First-principles data

HgPSeS2 in C2/m / HSE06+D3 / lowest optical phonon at the zone centre (negative if imaginary): -63.65 cm⁻¹
potassium silver yttrium chloride (KAg2YCl6) in #148, lattice fixed to that of KAg2BiCl6 / DFT (PBEsol) / lowest optical phonon at the zone centre (negative if imaginary): 30.23 cm⁻¹ / mean electronic relative permittivity: 2.948 / long-wavelength refractive index (mean over directions): 1.717 / birefringence (extraordinary less ordinary index): -0.224
intermetallic Ti2MoRu in #225 / PET-OMAD-S (machine-learned potential) / lowest optical phonon at the zone centre (negative if imaginary): 182.2 cm⁻¹
CdAlSiN3 in #4, under biaxial strain of +3% in the (100) plane / SevenNet-0 (machine-learned potential) / lowest optical phonon at the zone centre (negative if imaginary): 100.1 cm⁻¹
hexagonal tungsten disilicide, (10-10) biaxial strain, ε_∥ = +2%, ε_⊥ = 0 / DFT (PBEsol) / lowest optical phonon at the zone centre (negative if imaginary): 142.4 cm⁻¹
Sr2Ga2Al2TeS7 in Cm, -1.2% uniaxial strain along [100] / r2SCAN meta-GGA / lowest optical phonon at the zone centre (negative if imaginary): 49.14 cm⁻¹ / mean electronic relative permittivity: 4.780 / long-wavelength refractive index (mean over directions): 2.186
titanium diselenide (TiSe2) in #186, under biaxial strain of +0.8% in the (0001) plane / r2SCAN+D3(BJ) / lowest optical phonon at the zone centre (negative if imaginary): 22.27 cm⁻¹
RbNaTeBr4Cl2 in #5 / r2SCAN meta-GGA / lowest optical phonon at the zone centre (negative if imaginary): 14.65 cm⁻¹
strontium calcium zinc sulfide (SrCaZnS3) in #15 / r2SCAN meta-GGA / lowest optical phonon at the zone centre (negative if imaginary): -159.1 cm⁻¹ / mean electronic relative permittivity: 5.257 / long-wavelength refractive index (mean over directions): 2.293
ordered Cs1.5Rb0.5LiP in #6, uniaxial strain ε = +1.5% along [100] / r2SCAN meta-GGA / lowest optical phonon at the zone centre (negative if imaginary): 36.96 cm⁻¹ / mean electronic relative permittivity: 5.451 / long-wavelength refractive index (mean over directions): 2.335
CdTe in P3m1 / r2SCAN meta-GGA / lowest optical phonon at the zone centre (negative if imaginary): 12.21 cm⁻¹
intermetallic Ti3Mo2Pt in #123, at 4 GPa / HISS / lowest optical phonon at the zone centre (negative if imaginary): 47.33 cm⁻¹
beryllium silver gallium selenide (Be2AgGaSe4) in #121 / DFT (PBEsol) / lowest optical phonon at the zone centre (negative if imaginary): 64.46 cm⁻¹ / mean electronic relative permittivity: 7.726 / long-wavelength refractive index (mean over directions): 2.780
intermetallic TiV2Ga3 in #65, uniaxial strain ∥ [010]: +2.4%, transverse dimensions constant / HSE06 hybrid DFT / lowest optical phonon at the zone centre (negative if imaginary): 170.8 cm⁻¹
magnesium zinc oxide (MgZn6O7) in #160 / r2SCAN meta-GGA / lowest optical phonon at the zone centre (negative if imaginary): 43.26 cm⁻¹ / mean lattice thermal conductivity at 300 K: 32.31 W/(m K) / lattice thermal conductivity across the c axis at 300 K: 35.03 W/(m K) / mean lattice thermal conductivity at 300 K with a single isotope of each element: 35.19 W/(m K)
BaAg2SnS2Se2 in #5 / r2SCAN meta-GGA / lowest optical phonon at the zone centre (negative if imaginary): 39.87 cm⁻¹